[DFT-r2SCAN] zircon-type HfSiO₄, Pd interstitial migration, path: the lowest for long-range travel along one line, charge 0 (remark: not checked against measurements): migration barrier = 0.10 eV, pressure derivative of the migration barrier, dE_m/dP = -0.4 Å3, slope of migration energy vs. tensile biaxial strain in the (001) plane = 0 meV/%, change in migration barrier per unit tensile strain, uniaxial stress along [100] = 0 meV/%
[DD-PBE0 on HSE06 geometries] HfZrO₄ (Pc), Ag atom occupying a Hf lattice site, polar orthorhombic phase, Hf and Zr in alternate (001) planes, charge 0, spin 1/2, about C1 symmetry, nucleus: Ag with 5 O at 1.99 to 2.53 Å, part of the defect, 2.53 Å from the atom with the most spin (remark: transition-metal guests' couplings missed their lab check; the orbital term is left out, and may be large): axial component b of the ¹⁰⁷Ag hyperfine tensor (A∥ = A_iso + 2b) = -3.88 MHz
[r2SCAN on HSE06 geometries] wurtzite GaN (P6₃mc), Cd atom occupying a Ga lattice site next to an Al atom occupying a Ga lattice site, charge 0, spin 1/2, about Cs symmetry, nucleus: Ga with 4 N at 1.94 to 1.95 Å, 1.95 Å from the atom with the most spin: CQ(⁶⁹Ga) = 9.87 MHz, Voronoi spin population of the atom = -0.003 electrons
[DFT-HSE06] 2H-AlN, H interstitial next to a Zr atom occupying an Al lattice site, charge +1, spin 1/2, about Cs symmetry, nucleus: Al with 4 N at 1.88 to 1.90 Å, 3.92 Å from the atom with the most spin, mean of 2 alike (remark: this charge is never the stable one; the isotropic part lacks core polarization): smallest-magnitude principal value of the ²⁷Al hyperfine tensor = 22.0 MHz, intermediate-magnitude principal value of the ²⁷Al hyperfine tensor = 22.0 MHz, aluminum-27 A-tensor principal value with the largest magnitude = 31.5 MHz
[rev-vdW-DF2 on r2SCAN+rVV10 geometries] amorphous phase of Si₂N₂O, reaction Si-N + CH3OH → Si-OCH3 + H-N of one molecule with one Si-N bond, at one 1.75 Å bond picked as typical, with the attacked Si bonded to 1 O and 3 N, and the leaving N to 3 Si at angles of 87° and 134° to the bond (remark: barely checked against measurements; a learned potential made the glass; other bonds change too; probably about 0.2 eV too low, to judge by coupled cluster on molecules; includes the molecule's move from another atom, where it may react more easily; the attacked bond doesn't fully break): activation energy Ea from the lowest-energy pre-reaction state at the bond = 3.28 eV
[HSE06 on r2SCAN+rVV10 geometries] monoclinic P21/c HfO₂ with 6.25% cation-site Gd doping and 1.56% of O sites vacant for charge compensation, clamped to the polar phase's (111) plane at -1% biaxial strain, in its own lowest orientation, one quasi-random Hf30Gd2O63 cell (remark: not checked against measurements; the monoclinic phase is strongly distorted): total energy difference with respect to the Pca2_1 ferroelectric film = -6.9 meV per formula unit
[ωB97X-D3(BJ)] bimolecular gas-phase abstraction step Cl + Si(CH₃)₄ → Si(CH₂)(CH₃)₃ + HCl: length of the reacting C–H bond in the first reactant = 1.10 Å, C–H Mayer bond order in the first reactant (reacting bond) = 0.93, q(C) at the reaction center of reactant 1 (Hirshfeld) = -0.24 e
[DFT-r2SCAN] Ru at the Ir(111)/TaN(0001) coincidence interface with Ta-terminated WC-type TaN, one solute atom per 1.02 nm², matched at 16:13 surface cells, rotated by 13.9°, TaN strained by 2.7% and 2.7% (remark: this method missed its lab check; an idealized interface, with no sites tried inside the TaN; the host has moments that may be an artifact; the conductor would break within itself first): Rice-Wang embrittlement energy per solute atom, signed negative for embrittlers and positive for cohesion enhancers, solute ending up on the Ir fracture surface = -0.15 eV, change in work of separation per unit area (solute on the Ir fracture surface) = -0.02 J m⁻²